First-principles data

formula & symmetry & system & functional & remark & result \\
\hline
orthorhombic hafnia (HfO2) & Pbcn & - & r²SCAN & doubtful & hole mass (harmonic mean over directions) 2.764 m_e \\
andalusite (Al2SiO5) & - & Li substitutional on Si, on 1 of 4 sublattice sites & r²SCAN+D4 & - & substitution energy 10.34 eV \\
trigonal Nb2V2CN3 & P3m1 & - & SevenNet-l3i5 (machine-learned potential) & - & lowest optical phonon at the zone centre (negative if imaginary) 84.57 cm⁻¹ \\
L12 Ni3Ge & Pm-3m & Be substituting for Ni, 1 in 24 & r²SCAN & - & density of states within about 0.4 eV of the Fermi level 0.491 states/eV per atom \\
BaGaSbF & P4/nmm & - & GGA-PBEsol & - & density of states within about 0.2 eV of the Fermi level 0.187 states/eV per atom; elastic constant C11 40.96 GPa; elastic constant C12 77.80 GPa; elastic constant C13 30.13 GPa; elastic constant C33 43.71 GPa; elastic constant C44 22.11 GPa \\
orthorhombic Tl2Pd3Se4 & Fmmm & - & HSE06 & - & calculated smallest direct gap 1.047 eV \\
WMo3Se4Te4 & - & neutral vacancy on the Te sublattice (site 2 of 4) in a sheet, simulation box of 72 atoms & GGA-PBEsol & doubtful & ionization potential 5.47 eV \\
trigonal Sn4PtS10 & P-3m1 & Sb substitutional on S (site 3 of 5), on 1 of 30 sublattice sites & HSE06+D3(BJ) & doubtful & calculated widest gap near the Fermi level 0.628 eV; net spin moment of the cell 0.000 μB; largest spin moment on one atom 0.000 μB \\
tetragonal VAu3(100) slab & P4/nmm & 9.3 Å thick film & HSE06 & doubtful: it includes the strain energy of another functional's geometry & surface energy 1.07 J/m² \\
orthorhombic CdHg6SeS6 & Imm2 & - & LDA & doubtful: it includes the strain energy of another functional's geometry & energy of formation -0.30 eV per atom \\
hexagonal MgRh6SiAs3 & P-6m2 & neutral Mg on the As site, simulation box of 33 atoms & r²SCAN & - & mean outward shift of the defect site's first shell of neighbours 0.079 Å; largest shift of a host atom 0.100 Å \\
U2Ni2In & P4/mbm & - & BEEF-vdW & - & net moment 0.65 μB per atom \\
triclinic TiVMn2S8 & P-1 & - & r²SCAN+rVV10 & - & density of states within about 0.4 eV of the Fermi level 0.269 states/eV per atom; spin polarisation near the Fermi level 71.25 %; largest spin moment on one atom 3.140 μB; energy of mixing from TiMnS4 and VMnS4 in the C2/m structure 4.859 meV/atom \\
tetragonal Cs2GeF2Cl4(100) slab & I4/mmm & 10.5 Å thick film & SevenNet-l3i5 (machine-learned potential) & - & surface energy 0.07 J/m² \\
tetragonal Sr2Fe2OS2F2 & I4/mmm & neutral vacancy on the O sublattice, simulation box of 36 atoms & HSE06 & doubtful & net spin moment of the cell 29.99 μB \\
zirconium monotelluride (ZrTe) & - & 2D slab & HSE06 & doubtful & calculated widest gap near the Fermi level 0.239 eV; calculated gap between filled and empty levels 0.239 eV \\
tetragonal Nb5Fe4Si4 & I4/m & neutral Nb on the Fe site, simulation box of 26 atoms & r²SCAN & - & density of states within about 0.4 eV of the Fermi level 0.604 states/eV per atom \\
orthorhombic Ca2Zn7In & C222 & - & r²SCAN & - & lattice constant a 6.026 Å; lattice constant b 6.033 Å; lattice constant c 10.71 Å \\
orthorhombic RuNi5 & Amm2 & - & GGA-PBEsol & - & energy of formation 0.09 eV per atom \\
ZnIn2S4 & P-42m & - & GGA-PBEsol & - & mean electron mass 0.18 electron masses \\
rhombohedral RbNbCl6(11-20) slab & R-3 & 9.4 Å thick film & MS0 & - & ionization potential 7.84 eV \\
orthorhombic ordered Mg0.75Zn0.25O & Imm2 & neutral Cu at an interstitial site, 32 atoms per supercell, pure elements as reference & r²SCAN & - & defect formation energy 5.51 eV \\
LiPdH & P4/mmm & neutral O interstitial, 48-atom cell & GGA-PBEsol & - & density of states within about 0.4 eV of the Fermi level 0.145 states/eV per atom \\
trigonal VSnS3Te & P3m1 & neutral S self-interstitial, 24 atoms per supercell, pure elements as reference & r²SCAN+D3(BJ) & - & defect formation energy 1.38 eV \\